Calculated properties

| crystal | case | theory | remark | result |
|---|---|---|---|---|
| polar orthorhombic (Pca21) Hf0.5Zr0.5O2 with Mg on 3.12% of the cation sites and compensating vacancies on 1.56% of the O sites | (111) film, 0% biaxial strain, Zr16Hf15MgO63 SQS cell, single domain, axis 1 = long axis, axis 3 ∥ P (fluorite reference) | DFT (r2SCAN) | not checked against measurements | piezoelectric stress constant e33 -1.23 C m⁻²; piezoelectric stress constant e31 -1.75 C m⁻²; piezoelectric stress constant e32 -1.59 C m⁻²; piezoelectric stress constant e15 -0.29 C m⁻²; piezoelectric stress constant e24 0.66 C m⁻² |
| yttrium- and gadolinium-doped Pca2_1 HfO2 with the two dopants on 6.25% and 6.25% of the cation sites respectively and 3.12% of the O sites vacant for charge compensation | 0 GPa, Hf28Y2Gd2O62 quasirandom supercell, single configuration, single domain, 1-axis on the long axis, 3-axis on the polarization vector as defined from cubic fluorite | hybrid DFT (HSE06) | not checked against measurements | piezoelectric stress constant e33 -0.75 C m⁻²; piezoelectric stress constant e31 -0.80 C m⁻²; piezoelectric stress constant e32 -1.04 C m⁻²; piezoelectric stress constant e15 0.01 C m⁻²; piezoelectric stress constant e24 0.55 C m⁻² |
| La-doped wurtzite GaN with La on 16.7% of cation sites | stress-free, Ga40La8N48 SQS supercell, one configuration, monodomain | r2SCAN+rVV10 | not checked against measurements | piezoelectric stress constant e33 0.91 C m⁻²; piezoelectric stress constant e31 -0.52 C m⁻²; piezoelectric stress constant e15 -0.47 C m⁻²; piezoelectric modulus e31,f of a laterally clamped film -0.85 C m⁻² |
| o-ZrO2:Ce (Pca2₁, 12.5% of cations) with the dopants filling successive neighbouring cation planes stacked along [010] | zero external stress, Zr28Ce4O64 periodic cell, one domain, index 1 for the long axis and 3 for the polar axis, pointing along P relative to fluorite | r2SCAN+rVV10 | not checked against measurements | piezoelectric stress constant e33 -2.02 C m⁻²; piezoelectric stress constant e31 -1.41 C m⁻²; piezoelectric stress constant e32 -1.75 C m⁻²; piezoelectric stress constant e15 -0.17 C m⁻²; piezoelectric stress constant e24 0.75 C m⁻² |
| wurtzite GaN with In on 33.3% of the cation sites | stress-free, one quasi-random Ga32In16N48 cell, single domain | DFT (PBEsol) | not checked against measurements | piezoelectric stress constant e33 0.92 C m⁻²; piezoelectric stress constant e31 -0.49 C m⁻²; piezoelectric stress constant e15 -0.34 C m⁻²; piezoelectric modulus e31,f of a laterally clamped film -0.77 C m⁻² |
| gadolinium- and scandium-doped Pca2_1 ZrO2 with the two dopants on 3.12% and 3.12% of the cation sites respectively and 1.56% of the O sites vacant for charge compensation | 0 GPa, Zr30GdScO63 quasirandom supercell, single configuration, single domain, 1-axis on the long axis, 3-axis on the polarization vector as defined from cubic fluorite | r2SCAN+rVV10 | not checked against measurements | piezoelectric stress constant e33 -1.49 C m⁻²; piezoelectric stress constant e31 -1.36 C m⁻²; piezoelectric stress constant e32 -1.67 C m⁻²; piezoelectric stress constant e15 -0.20 C m⁻²; piezoelectric stress constant e24 0.74 C m⁻² |
| polar o-Hf0.5Zr0.5O2 with 6.25% of the cations replaced by Sn | (001) film, -2% biaxial strain, Hf15Zr15Sn2O64 SQS cell, single domain, axis 1 = long axis, axis 3 ∥ P (fluorite reference) | DFT-LDA | not checked against measurements | piezoelectric stress constant e33 -1.13 C m⁻²; piezoelectric stress constant e31 -0.87 C m⁻²; piezoelectric stress constant e32 -1.62 C m⁻²; piezoelectric stress constant e15 -0.04 C m⁻²; piezoelectric stress constant e24 0.81 C m⁻² |
| polar orthorhombic (Pca21) Hf0.5Zr0.5O2 with Er on 18.8% of the cation sites and compensating vacancies on 4.69% of the O sites | 0 GPa, Hf13Zr13Er6O61 quasirandom supercell, single configuration, single domain, 1-axis on the long axis, 3-axis on the polarization vector as defined from cubic fluorite | DFT (PBEsol) | not checked against measurements; a more distorted form of the stress-free polar phase is lower; functionals disagree widely | piezoelectric stress constant e33 -0.53 C m⁻² |
| Lu-doped wurtzite AlN with Lu on 8.33% of cation sites | (0001) layer biaxially strained by -2%, one quasi-random Al44Lu4N48 structure, one polar domain | DFT-LDA | not checked against measurements | piezoelectric stress constant e33 1.39 C m⁻²; piezoelectric stress constant e31 -0.77 C m⁻²; piezoelectric stress constant e15 -0.50 C m⁻²; piezoelectric modulus e31,f of a laterally clamped film -1.25 C m⁻² |
| polar orthorhombic (Pca21) HfO2 with Ti on 6.25% of the cation sites | (111) film at -3% biaxial strain, one quasi-random Hf30Ti2O64 cell, single domain, axis 1 the long one and 3 along the polarization as counted from fluorite | DFT (r2SCAN) | not checked against measurements | piezoelectric stress constant e33 -1.80 C m⁻²; piezoelectric stress constant e31 -1.43 C m⁻²; piezoelectric stress constant e32 -1.74 C m⁻²; piezoelectric stress constant e15 -0.20 C m⁻²; piezoelectric stress constant e24 0.81 C m⁻² |
| Gd-doped wurtzite AlN with Gd on 33.3% of cation sites | (0001) layer biaxially strained by -2%, one quasi-random Al32Gd16N48 structure, one polar domain | DFT (PBEsol) | not checked against measurements | piezoelectric stress constant e33 1.39 C m⁻²; piezoelectric stress constant e31 -0.84 C m⁻²; piezoelectric stress constant e15 -0.66 C m⁻²; piezoelectric modulus e31,f of a laterally clamped film -1.53 C m⁻² |
| hexagonal wurtzite BeO | stress-free, single domain | hybrid DFT (HSE06) | not checked against measurements | piezoelectric stress constant e33 0.25 C m⁻²; piezoelectric stress constant e31 -0.16 C m⁻²; piezoelectric stress constant e15 -0.04 C m⁻²; piezoelectric modulus e31,f of a laterally clamped film -0.21 C m⁻² |
| Al-doped wurtzite Ga0.75Sc0.25N with Al on 8.33% of cation sites | stress-free, Ga32Sc12Al4N48 SQS supercell, one configuration, monodomain | hybrid DFT (HSE06) | not checked against measurements | piezoelectric stress constant e33 1.54 C m⁻²; piezoelectric stress constant e31 -0.52 C m⁻²; piezoelectric stress constant e15 -0.26 C m⁻²; piezoelectric modulus e31,f of a laterally clamped film -1.20 C m⁻² |
| polar orthorhombic (Pca21) ZrO2 with Cr on 6.25% of the cation sites and compensating vacancies on 1.56% of the O sites | stress-free, one quasi-random Zr30Cr2O63 cell, single domain, axis 1 the long one and 3 along the polarization as counted from fluorite | DFT (PBEsol) | not checked against measurements | piezoelectric stress constant e33 -1.57 C m⁻²; piezoelectric stress constant e31 -1.15 C m⁻²; piezoelectric stress constant e32 -1.49 C m⁻²; piezoelectric stress constant e15 -0.17 C m⁻²; piezoelectric stress constant e24 0.69 C m⁻² |
| polar orthorhombic (Pca21) ZrO2 with Cd on 9.38% of the cation sites and compensating vacancies on 4.69% of the O sites | 0 GPa, Zr29Cd3O61 quasirandom supercell, single configuration, single domain, 1-axis on the long axis, 3-axis on the polarization vector as defined from cubic fluorite | DFT (r2SCAN) | not checked against measurements; the polar phase is strongly distorted | piezoelectric stress constant e33 0.70 C m⁻²; piezoelectric stress constant e31 0.80 C m⁻²; piezoelectric stress constant e32 -0.85 C m⁻²; piezoelectric stress constant e15 0.32 C m⁻²; piezoelectric stress constant e24 0.74 C m⁻² |
| polar orthorhombic (Pca21) ZrO2 with Ca on 3.12% of the cation sites and compensating vacancies on 1.56% of the O sites | (111) film, 0% biaxial strain, Zr31CaO63 SQS cell, single domain, axis 1 = long axis, axis 3 ∥ P (fluorite reference) | DFT-LDA | not checked against measurements | piezoelectric stress constant e33 -1.62 C m⁻²; piezoelectric stress constant e31 -0.83 C m⁻²; piezoelectric stress constant e32 -1.68 C m⁻²; piezoelectric stress constant e15 -0.12 C m⁻²; piezoelectric stress constant e24 0.75 C m⁻² |
| wurtzite AlN with Zn on 12.5% of the cation sites and Sn on 12.5% of the cation sites | stress-free, one quasi-random Al36Zn6Sn6N48 cell, single domain | r2SCAN+rVV10 | not checked against measurements | piezoelectric stress constant e33 1.46 C m⁻²; piezoelectric stress constant e31 -0.62 C m⁻²; piezoelectric stress constant e15 -0.37 C m⁻²; piezoelectric modulus e31,f of a laterally clamped film -1.07 C m⁻² |
| wurtzite GaN with Zn on 6.25% of the cation sites and Mo on 2.08% of the cation sites | stress-free, one quasi-random Ga44Zn3MoN48 cell, single domain | hybrid DFT (HSE06) | not checked against measurements | piezoelectric stress constant e33 0.69 C m⁻²; piezoelectric stress constant e31 -0.43 C m⁻²; piezoelectric stress constant e15 -0.27 C m⁻²; piezoelectric modulus e31,f of a laterally clamped film -0.61 C m⁻² |
| polar o-ZrO2 co-doped with cation-site Al (6.25%) and anion-site F (3.12%) | 0 GPa, Zr30Al2O62F2 quasirandom supercell, single configuration, single domain, 1-axis on the long axis, 3-axis on the polarization vector as defined from cubic fluorite | DFT-LDA | not checked against measurements | piezoelectric stress constant e33 -1.99 C m⁻²; piezoelectric stress constant e31 -1.71 C m⁻²; piezoelectric stress constant e32 -1.77 C m⁻²; piezoelectric stress constant e15 -0.66 C m⁻²; piezoelectric stress constant e24 0.64 C m⁻² |
| wurtzite ZnO with Be on 33.3% of the cation sites | stress-free, one quasi-random Zn32Be16O48 cell, single domain | DFT (r2SCAN) | not checked against measurements | piezoelectric stress constant e33 0.82 C m⁻²; piezoelectric stress constant e31 -0.54 C m⁻²; piezoelectric stress constant e15 -0.37 C m⁻²; piezoelectric modulus e31,f of a laterally clamped film -0.90 C m⁻² |
| polar o-HfO2 co-doped with cation-site La (6.25%) and anion-site F (3.12%) | 0 GPa, Hf30La2O62F2 quasirandom supercell, single configuration, single domain, 1-axis on the long axis, 3-axis on the polarization vector as defined from cubic fluorite | hybrid DFT (HSE06) | not checked against measurements | piezoelectric stress constant e33 -1.35 C m⁻²; piezoelectric stress constant e31 -2.05 C m⁻²; piezoelectric stress constant e32 -1.32 C m⁻²; piezoelectric stress constant e15 -0.36 C m⁻²; piezoelectric stress constant e24 0.56 C m⁻² |
| Y-doped wurtzite AlN with Y on 8.33% of cation sites | (0001) layer biaxially strained by -2%, one quasi-random Al44Y4N48 structure, one polar domain | r2SCAN+rVV10 | not checked against measurements | piezoelectric stress constant e33 1.33 C m⁻²; piezoelectric stress constant e31 -0.76 C m⁻²; piezoelectric stress constant e15 -0.51 C m⁻²; piezoelectric modulus e31,f of a laterally clamped film -1.20 C m⁻² |
| Y-doped wurtzite Al0.67Sc0.33N with Y on 8.33% of cation sites | (0001) layer biaxially strained by -1%, one quasi-random Al28Sc16Y4N48 structure, one polar domain | DFT (PBEsol) | not checked against measurements | piezoelectric stress constant e33 2.44 C m⁻²; piezoelectric stress constant e31 -0.74 C m⁻²; piezoelectric stress constant e15 -0.35 C m⁻²; piezoelectric modulus e31,f of a laterally clamped film -2.40 C m⁻² |
| polar o-ZrO2 co-doped with cation-site Nb (12.5%) and anion-site N (6.25%) | 0 GPa, Zr28Nb4O60N4 quasirandom supercell, single configuration, single domain, 1-axis on the long axis, 3-axis on the polarization vector as defined from cubic fluorite | hybrid DFT (HSE06) | not checked against measurements | piezoelectric stress constant e33 -1.39 C m⁻²; piezoelectric stress constant e31 -2.64 C m⁻²; piezoelectric stress constant e32 -2.11 C m⁻²; piezoelectric stress constant e15 -0.46 C m⁻²; piezoelectric stress constant e24 0.77 C m⁻² |
| (Zn, Nb)-codoped w-GaN with Zn on 16.7% and Nb on 8.33% of cation sites | stress-free, Ga36Zn8Nb4N48 SQS supercell, one configuration, monodomain | DFT-LDA | not checked against measurements | piezoelectric stress constant e33 0.98 C m⁻²; piezoelectric stress constant e31 -0.40 C m⁻²; piezoelectric stress constant e15 -0.26 C m⁻²; piezoelectric modulus e31,f of a laterally clamped film -0.71 C m⁻² |
| polar orthorhombic (Pca21) Hf0.5Zr0.5O2 with La on 3.12% of the cation sites and Ta on 3.12% of the cation sites | stress-free, one quasi-random Hf15Zr15LaTaO64 cell, single domain, axis 1 the long one and 3 along the polarization as counted from fluorite | DFT (PBEsol) | not checked against measurements | piezoelectric stress constant e33 -1.55 C m⁻²; piezoelectric stress constant e31 -1.76 C m⁻²; piezoelectric stress constant e32 -1.59 C m⁻²; piezoelectric stress constant e15 -0.26 C m⁻²; piezoelectric stress constant e24 0.75 C m⁻² |
| wurtzite Al0.75Sc0.25N with 2.08% of the anions replaced by P | stress-free, Al36Sc12PN47 SQS supercell, one configuration, monodomain | DFT (r2SCAN) | not checked against measurements | piezoelectric stress constant e33 2.13 C m⁻²; piezoelectric stress constant e31 -0.66 C m⁻²; piezoelectric stress constant e15 -0.23 C m⁻²; piezoelectric modulus e31,f of a laterally clamped film -1.70 C m⁻² |
| polar orthorhombic (Pca21) Hf0.5Zr0.5O2 with Ge on 6.25% of the cation sites | (001) film at +2% biaxial strain, one quasi-random Hf15Zr15Ge2O64 cell, single domain, axis 1 the long one and 3 along the polarization as counted from fluorite | DFT-LDA | not checked against measurements | piezoelectric stress constant e33 -2.24 C m⁻²; piezoelectric stress constant e31 -2.74 C m⁻²; piezoelectric stress constant e32 -1.84 C m⁻²; piezoelectric stress constant e15 -0.56 C m⁻²; piezoelectric stress constant e24 0.72 C m⁻² |
| Sc-doped wurtzite AlN with Sc on 25% of cation sites | stress-free, Al36Sc12N48 SQS supercell, one configuration, monodomain | DFT (r2SCAN) | - | piezoelectric stress constant e33 2.17 C m⁻²; piezoelectric stress constant e31 -0.69 C m⁻²; piezoelectric stress constant e15 -0.25 C m⁻²; piezoelectric modulus e31,f of a laterally clamped film -1.79 C m⁻² |
| wurtzite Al0.75Sc0.25N with silicon substituted on 6.25% of cation sites and a compensating cation-vacancy concentration of 2.08% of cation sites | (0001) layer biaxially strained by -1%, one quasi-random Al32Sc12Si3N48 structure, one polar domain | r2SCAN+rVV10 | not checked against measurements | piezoelectric stress constant e33 1.96 C m⁻²; piezoelectric stress constant e31 -0.64 C m⁻²; piezoelectric stress constant e15 -0.36 C m⁻²; piezoelectric modulus e31,f of a laterally clamped film -1.53 C m⁻² |
| ZrO2 in the polar orthorhombic Pca2_1 phase | (101) film, +1% biaxial strain, single domain, axis 1 = long axis, axis 3 ∥ P (fluorite reference) | DFT-LDA | not checked against measurements | piezoelectric stress constant e33 -1.67 C m⁻²; piezoelectric stress constant e31 -1.38 C m⁻²; piezoelectric stress constant e32 -1.61 C m⁻²; piezoelectric stress constant e15 -0.20 C m⁻²; piezoelectric stress constant e24 0.81 C m⁻² |
| wurtzite Al0.83Sc0.17N with Ga on 16.7% of the cation sites | stress-free, one quasi-random Al32Sc8Ga8N48 cell, single domain | hybrid DFT (HSE06) | not checked against measurements | piezoelectric stress constant e33 1.78 C m⁻²; piezoelectric stress constant e31 -0.64 C m⁻²; piezoelectric stress constant e15 -0.29 C m⁻²; piezoelectric modulus e31,f of a laterally clamped film -1.38 C m⁻² |